{"formula": "monoclinic Pt2Cu2AsPS4", "sg": "#8", "xc": "GGA-PBEsol", "DOS within ~0.2 eV of E_F [states/eV per atom]": 0.077}
{"formula": "orthorhombic Co4ZrTaSi4", "sg": "#65", "xc": "GGA-PBEsol", "longitudinal wave velocity of the polycrystalline aggregate [km/s]": 6.817, "isotropic aggregate V_S [km/s]": 3.844, "elastic Debye temperature θ_D [K]": 544.9}
{"formula": "orthorhombic HfTiNb8", "sg": "#65", "xc": "HSE06 hybrid DFT", "DOS within ~0.4 eV of E_F [states/eV per atom]": 1.168, "mixing energy relative to TiNb4 and HfNb4 in the Fmmm structure [meV per atom]": 3.816}
{"formula": "rhombohedral Na3MnH6", "sg": "#148", "xc": "GGA-PBEsol", "highest spin magnetic moment among all atomic sites [μB]": 1.686}
{"formula": "orthorhombic Hf3VCN3", "sg": "#47", "case": "fixed Hf3TiCN3 cell", "xc": "r2SCAN meta-GGA", "remark": "doubtful", "net magnetization [μB/atom]": 0.3}
{"formula": "orthorhombic BAl3P3Sb", "sg": "#25", "xc": "GGA-PBEsol", "DOS within ~0.2 eV of E_F [states/eV per atom]": 0.149, "VRH shear modulus G [GPa]": 37.38, "Young's modulus (Voigt–Reuss–Hill average) [GPa]": 97.81, "ν_VRH": 0.308, "empirically predicted hardness H_V [GPa]": 5.644, "longitudinal wave velocity of the polycrystalline aggregate [km/s]": 6.481}
{"formula": "trigonal Pd2Ga2Ge", "sg": "#164", "xc": "HSE06 hybrid DFT", "lowest ω_opt(Γ) (< 0 if imaginary) [cm⁻¹]": 88.64}
{"formula": "cubic IrIn2", "sg": "#225", "xc": "SevenNet-0 (machine-learned potential)", "remark": "without LO-TO splitting", "highest-frequency Γ mode without LO–TO splitting [cm⁻¹]": 129}